Calculated properties

Formula & Space group & Case & Method & Remark & Result \\
\hline
Y$_2$AuSi$_2$ & #127 & (100) surface, 6.8-Å-thick slab & r²SCAN & - & average nearest-neighbour interatomic distance 2.649 angstrom; vertical distance between the film's topmost and bottommost nuclei 5.611 angstrom; closest atom–atom distance 2.406 angstrom \\
Ti$_5$PtZn$_2$ & #139 & (100) surface, 9.5-Å-thick slab & GGA-PBEsol & - & average nearest-neighbour interatomic distance 2.663 angstrom; vertical distance between the film's topmost and bottommost nuclei 7.763 angstrom; closest atom–atom distance 2.531 angstrom \\
Th$_2$NSbO & #119 & (100) surface, 8.0-Å-thick slab & GGA-PBEsol & - & average nearest-neighbour interatomic distance 2.438 angstrom; vertical distance between the film's topmost and bottommost nuclei 6.164 angstrom; closest atom–atom distance 2.158 angstrom \\
USi & #62 & (010) surface, 7.0-Å-thick slab & GGA-PBEsol & - & average nearest-neighbour interatomic distance 2.442 angstrom; vertical distance between the film's topmost and bottommost nuclei 5.561 angstrom; closest atom–atom distance 2.365 angstrom \\
FeCu$_8$ & #139 & (001) surface, 5.3-Å-thick slab & r²SCAN & not the ground state & average nearest-neighbour interatomic distance 2.503 angstrom; vertical distance between the film's topmost and bottommost nuclei 3.675 angstrom; closest atom–atom distance 2.489 angstrom \\
Mg3Y2Co2 & Cmmm & (100) surface, 3.7 Å film & GGA-PBEsol & - & average nearest-neighbour interatomic distance 2.573 angstrom; vertical distance between the film's topmost and bottommost nuclei 1.962 angstrom; closest atom–atom distance 2.165 angstrom \\
La$_2$Rh$_2$Bi & #127 & (100) surface, 7.7-Å-thick slab & GGA-PBEsol & - & average nearest-neighbour interatomic distance 2.657 angstrom; vertical distance between the film's topmost and bottommost nuclei 6.353 angstrom; closest atom–atom distance 2.593 angstrom \\
CsCaSbCl$_6$ & #149 & (11$\bar{2}$0) surface, 3.5-Å-thick slab & HSE06 & - & average nearest-neighbour interatomic distance 2.614 angstrom; vertical distance between the film's topmost and bottommost nuclei 3.340 angstrom; closest atom–atom distance 2.463 angstrom \\
CaCO$_3$-IIIb & #2 & (001) surface, 12.4-Å-thick slab & GGA-PBEsol & - & average nearest-neighbour interatomic distance 1.486 angstrom; vertical distance between the film's topmost and bottommost nuclei 10.87 angstrom; closest atom–atom distance 1.267 angstrom \\
HfRuGa & #189 & (10$\bar{1}$0) surface, 18.2-Å-thick slab & r²SCAN & - & average nearest-neighbour interatomic distance 2.596 angstrom; vertical distance between the film's topmost and bottommost nuclei 16.98 angstrom; closest atom–atom distance 2.450 angstrom \\
YRh$_2$GaSi & #129 & (100) surface, 4.1-Å-thick slab & r²SCAN & - & average nearest-neighbour interatomic distance 2.472 angstrom; vertical distance between the film's topmost and bottommost nuclei 2.332 angstrom; closest atom–atom distance 2.311 angstrom \\
Zr$_2$AlSi$_2$ & #15 & (010) surface, 10.4-Å-thick slab & r²SCAN & - & average nearest-neighbour interatomic distance 2.569 angstrom; vertical distance between the film's topmost and bottommost nuclei 9.194 angstrom; closest atom–atom distance 2.386 angstrom \\
Pt$_5$PdZn$_4$ & #123 & (110) surface, 7.9-Å-thick slab & r²SCAN & - & average nearest-neighbour interatomic distance 2.617 angstrom; vertical distance between the film's topmost and bottommost nuclei 6.241 angstrom; closest atom–atom distance 2.545 angstrom \\
MoCoGe & - & (001)-oriented film, approximately 14 Å thick, indexed in the ordered unit cell, with Zr on the outermost Mo sites & GGA-PBEsol & - & average nearest-neighbour interatomic distance 2.412 angstrom; geometric thickness (center to center of the outermost atoms) 13.04 angstrom; minimum distance d$_{min}$ from a substitution site to any atom in the rest of the slab 2.640 angstrom \\
LaAg$_2$Si$_2$ & #139 & (100) surface, 6.4-Å-thick slab & r²SCAN & - & average nearest-neighbour interatomic distance 2.596 angstrom; vertical distance between the film's topmost and bottommost nuclei 4.496 angstrom; closest atom–atom distance 2.304 angstrom \\
CaInF$_6$ & - & (001)-oriented film, thickness ≈ 13 Å, Br substituted for the outermost F & GGA-PBEsol & - & average nearest-neighbour interatomic distance 2.137 angstrom; geometric thickness (center to center of the outermost atoms) 14.04 angstrom; minimum distance d$_{min}$ from a substitution site to any atom in the rest of the slab 2.756 angstrom \\